First-principles data

Task: estimate the ωB97M-V/C-PCM//B3LYP-D4 result for the aqueous reaction Si(NH2)(OH)2-NHSiH3 + HF + H3O⁺ (Si–N cleavage, silicon nitride cluster model) (1 M pre-complexed etchant, +3 explicit H2O, associative route) (remark: this method missed its lab check; probably overstates the barrier, as another protonated group would leave first; rough, as its top isn't a saddle; ωB97M-V's Si-N barriers are far below those from measured etch rates).
Answer: largest free energy barrier at 25 °C measured from the reactants or any preceding minimum 20.9 kJ/mol and log₁₀(k_TST/s⁻¹) per bond (25 °C, [preassociated etchant] = 1 M) 9.1

Q: What does rev-vdW-DF2 give for solid Al2(C6H12NO)2(Me)4 (C6H12NO has SMILES CC([O-])=NC(C)(C)C) (molecular crystal, space group C2)?
A: The D_calc is 1.101 g/cm³, the lattice parameter (unique axis) is 9.934 Å and the Γ-point frequency of the lowest optical branch is 47 cm^-1.

Task: estimate the LAK on r2SCAN geometries result for a Zn atom (bonded to 4 O; 3.50 Å from the defect) at an O vacancy (charge 0; the missing O was bonded to 1 In, 1 Ga and 1 Zn; nearest metals Ga at 1.7 Å, In at 1.8 Å, Zn at 2.5 Å, Zn at 3.3 Å and Zn at 3.5 Å) in a-In–Ga–Zn–O with cation ratio In:Ga:Zn = 1:3:6 (remark: such values missed their lab check; a learned potential made the glass).
Answer: ⁶⁷Zn quadrupole coupling constant (C_Q) 23.2 MHz

Task: estimate the ωB97M-V//r2SCAN+rVV10 result for Hf(MeCp)2Me(OMe) adsorbed on amorphous Si2N2O with 1.7 NH2, 3.4 OH and 3.4 NH per nm² (coverage 0.85 per nm², intact) (remark: not checked against measurements; one small patch, and a learned potential made the glass; the surface is metastable, as it has a lower form).
Answer: energy of adsorption, negative when adsorption is favorable -1.21 eV

Task: estimate the ωB97M-V//ωB97X-D3(BJ) result for gaseous PFCl (name: chlorofluorophosphorus).
Answer: P 3p character of the added electron's orbital in the geometry-optimised anion 85 %, Cl 3p character of the added electron's orbital in the geometry-optimised anion 7 %, F 2p character of the added electron's orbital in the geometry-optimised anion 6 % and rms radius of the added electron's orbital at the anion equilibrium geometry 1.7 Å

Q: What does r2SCAN+rVV10 give for a (111) slab in vacuum with 5 cation layers cleaved from bulk cubic HfO2 (space group P-43m) (at -6% biaxial strain, bare, held to its symmetry) (remark: not checked against measurements; keeps its phase only while its symmetry is held)?
A: The mean nearest-neighbor cation–anion distance in cation layer 1 from the polarization's positive face is 2.127 Å, the mean nearest-neighbor cation–anion distance in cation layer 2 from the polarization's positive face is 2.125 Å, the mean nearest-neighbor cation–anion distance in cation layer 3 from the polarization's positive face is 2.127 Å, the mean nearest-neighbor cation–anion distance in cation layer 4 from the polarization's positive face is 2.126 Å and the mean nearest-neighbor cation–anion distance in cation layer 5 from the polarization's positive face is 2.142 Å.

Task: estimate the r2SCAN+rVV10//rev-vdW-DF2 result for the elementary step HCN* → CN* + H* over the silicon-terminated (021) facet of C49-phase TiSi2 (axis convention a < c < b) (remark: the same calculation in rev-vdW-DF2 missed its lab check).
Answer: transition-state energy relative to the adsorbed reactant 1.04 eV and energy of the activated complex relative to the reactant in the gas phase -0.98 eV

Q: What does r2SCAN give for an O atom (neighbours In at 2.12 Å (which has 6 O), In at 2.19 Å (5 O), In at 2.20 Å (6 O), In at 2.25 Å (6 O)) in a-In–Ga–Zn–O with cation ratio In:Ga:Zn = 3:1:1 (non-defective cell, melt-quench realization 3) (remark: not checked against measurements; a learned potential made the glass)?
A: The O 1s BE shift (initial state only) vs. mean O BE of the defect-free film is 0.08 eV.